First-principles data

Compound  Case  Theory  Remark  Result
phosphosilicate glass with one P to eight Si (modelled as Si32P4O74)  reaction P=O + NH3 → P(NH2)-OH of one molecule with one P=O bond, at one 1.46 Å bond picked as typical, with the attacked P bonded to O at 1.46, O at 1.55, O at 1.57 and O at 1.58 Å, and the double bond's O to 1 P  PBE0-D3(BJ) on r²SCAN+rVV10 geometries  the glass is a bond-switching model  calculated zone-centre energy gap of the cell prior to the molecule's arrival 7.32 eV; calculated Γ–Γ gap of the periodic cell at the reactant-complex geometry 7.37 eV; calculated gamma-point energy gap of the simulation cell at the TS geometry 6.72 eV; calculated E_g(Γ) of the product cell 7.15 eV
non-crystalline MgSiO3  reaction Si-O + H2O → Si-OH + H-O of one molecule with one Si-O bond, site selected as typical, Si–O distance 1.62 Å, first shell of 4 O for the attacked Si and 2 Si for the leaving O, Si–O–Si = 122°  PBE0-D3(BJ) on r²SCAN+rVV10 geometries  a learned potential made the glass; the attacked bond doesn't fully break  calculated E_g(Γ) of the product cell 6.20 eV
non-crystalline InGaZnO4  reaction Ga-O + H2 → Ga-H + H-O of one molecule with one Ga-O bond, at one 2.11 Å bond picked as typical, with the attacked Ga bonded to 5 O, and the leaving O to 1 Zn, 2 In and 1 Ga at angles of 98°, 110° and 139° to the bond  PBE0-D3(BJ) on r²SCAN+rVV10 geometries  a learned potential made the glass  calculated zone-centre energy gap of the cell prior to the molecule's arrival 3.24 eV; calculated Γ–Γ gap of the periodic cell at the reactant-complex geometry 3.32 eV
non-crystalline In2O3  reaction In-O + HF → In-F + H-O of one molecule with one In-O bond, reaction at one typical 2.18 Å bond, where the attacked In has 6 O ligands and the departing O binds 4 In at 102°, 104° and 128° to that bond  PBE0-D3(BJ) on r²SCAN+rVV10 geometries  a learned potential made the glass; the molecule falls apart with no barrier  calculated E_g(Γ) of the product cell 2.67 eV
non-crystalline Si4O5N2  reaction Si-N + NH3 → Si-NH2 + H-N of one molecule with one Si-N bond, representative scissile bond of 1.71 Å, attacked Si center 4-fold coordinated by N, departing N 3-fold by Si, angled 113° and 129° from that bond  PBE0-D3(BJ) on r²SCAN+rVV10 geometries  a learned potential made the glass; the attacked bond doesn't fully break  calculated gamma-point energy gap of the simulation cell at the TS geometry 6.29 eV; calculated E_g(Γ) of the product cell 6.04 eV
BPSG with an atomic ratio B:P:Si = 3:2:14 (modeled as Si28B6P4O75)  reaction Si-O + H2O → Si-OH + H-O of one molecule with one Si-O bond, at one 1.66 Å bond selected for a low transition-state energy, attacked Si coordinated by 4 O, leaving O by 1 P and 1 Si, Si–O–P angle 123°  r²SCAN+rVV10  the glass is a bond-switching model  calculated zone-centre energy gap of the cell prior to the molecule's arrival 5.78 eV
porous organosilicate glass (SiCOH) with a CH3:Si ratio of 2:3 (Si27C18O45H54 model)  reaction Si-O + HCl → Si-Cl + H-O of one molecule with one Si-O bond, site selected for a low-energy activated complex, Si–O distance 1.63 Å, first shell of 3 O and 1 C for the attacked Si and 2 Si for the leaving O, Si–O–Si = 144°  PBE0-D3(BJ) on r²SCAN+rVV10 geometries  the glass is a bond-switching model  calculated zone-centre energy gap of the cell prior to the molecule's arrival 7.82 eV; calculated Γ–Γ gap of the periodic cell at the reactant-complex geometry 7.71 eV; calculated gamma-point energy gap of the simulation cell at the TS geometry 7.18 eV; calculated E_g(Γ) of the product cell 7.74 eV
OSG network (SiCOH) of composition Si32C16O48H32 whose bridging units are 25% CH2  reaction Si-O + H2O → Si-OH + H-O of one molecule with one Si-O bond, for one representative 1.63 Å Si–O bond, attacked Si coordinated by 2 O and 2 C, leaving O by 2 Si, Si–O–Si angle 145°  PBE0-D3(BJ) on r²SCAN+rVV10 geometries  the glass is a bond-switching model  calculated zone-centre energy gap of the cell prior to the molecule's arrival 7.17 eV; calculated Γ–Γ gap of the periodic cell at the reactant-complex geometry 7.24 eV; calculated gamma-point energy gap of the simulation cell at the TS geometry 6.98 eV; calculated E_g(Γ) of the product cell 7.29 eV
hydrogenated amorphous silicon carbide (SiC:H) with 42% H (modelled as Si40C44H60)  reaction Si-Si + HF → Si-F + H-Si of one molecule with one Si-Si bond, at one 2.4 Å bond picked as typical, with the attacked Si bonded to 1 H, 1 C and 2 Si, and the leaving Si to 3 C and 1 Si at angles of 89°, 111° and 119° to the bond  r²SCAN+rVV10  the glass is a bond-switching model; the highest of 2 saddles  calculated gamma-point energy gap of the simulation cell at the TS geometry 2.81 eV
amorphous AlN  reaction Al-N + HF → Al-F + H-N of one molecule with one Al-N bond, at one 1.9 Å bond picked as typical, with the attacked Al bonded to 4 N, and the leaving N to 4 Al at angles of 112°, 116° and 121° to the bond  PBE0-D3(BJ) on r²SCAN+rVV10 geometries  a learned potential made the glass; the molecule falls apart with no barrier; the attacked bond doesn't fully break  calculated E_g(Γ) of the product cell 4.53 eV
OSG (SiCOH) with one methyl group per three Si atoms (modeled as Si30C10O55H30)  reaction Si-CH3 + HF → Si-F + CH4 of one molecule with one Si-CH3 bond, for one representative 1.83 Å Si–C bond, attacked Si coordinated by 3 O and 1 C, leaving C by 3 H and 1 Si, at 110°, 111° and 112° to the breaking bond  r²SCAN+rVV10  the glass is a bond-switching model  calculated zone-centre energy gap of the cell prior to the molecule's arrival 6.20 eV; calculated Γ–Γ gap of the periodic cell at the reactant-complex geometry 6.21 eV; calculated gamma-point energy gap of the simulation cell at the TS geometry 6.18 eV; calculated E_g(Γ) of the product cell 6.21 eV
Si28B24N54C8H10 model of amorphous SiBCN with 8 at.% hydrogen  reaction Si-N + H2 → Si-H + H-N of one molecule with one Si-N bond, for one 1.77 Å Si–N linkage taken as typical, its attacked Si having 4 bonds to N and its outgoing N having 1 to B and 2 to Si, at 110° and 130° to the linkage  PBE0-D3(BJ) on r²SCAN+rVV10 geometries  the glass is a bond-switching model; this glass's gap and easiest reactions may be those of defects; the attacked bond doesn't fully break  calculated E_g(Γ) of the product cell 4.37 eV
non-crystalline Zn2SiO4  reaction Si-O + H2O → Si-OH + H-O of one molecule with one Si-O bond, reaction at Si in 4-fold O coordination, cleaving a representative 1.62 Å bond to O that is linked to 1 Si and 2 Zn at 120° and 141° to the cleaved bond  PBE0-D3(BJ) on r²SCAN+rVV10 geometries  a learned potential made the glass; the attacked bond doesn't fully break  calculated E_g(Γ) of the product cell 4.80 eV
Si40O40N18C10H14 model of amorphous SiOCN with 11 at.% hydrogen  reaction Si-O + HF → Si-F + H-O of one molecule with one Si-O bond, for one representative 1.62 Å Si–O bond, attacked Si coordinated by 3 O and 1 N, leaving O by 2 Si, Si–O–Si angle 120°  PBE0-D3(BJ) on r²SCAN+rVV10 geometries  the glass is a bond-switching model; the attacked bond doesn't fully break; a higher saddle may lie on the way  calculated gamma-point energy gap of the simulation cell at the TS geometry 6.66 eV
non-crystalline ZrO2  reaction Zr-O + NH3 → Zr-NH2 + H-O of one molecule with one Zr-O bond, representative scissile bond of 2.04 Å, attacked Zr center 6-fold coordinated by O, departing O 3-fold by Zr, angled 106° and 142° from that bond  PBE0-D3(BJ) on r²SCAN+rVV10 geometries  a learned potential made the glass  calculated zone-centre energy gap of the cell prior to the molecule's arrival 6.01 eV
non-crystalline HfO2  reaction Hf-O + HBr → Hf-Br + H-O of one molecule with one Hf-O bond, reaction at one typical 2.12 Å bond, where the attacked Hf has 6 O ligands and the departing O binds 4 Hf at 89°, 102° and 137° to that bond  PBE0-D3(BJ) on r²SCAN+rVV10 geometries  a learned potential made the glass  calculated zone-centre energy gap of the cell prior to the molecule's arrival 6.33 eV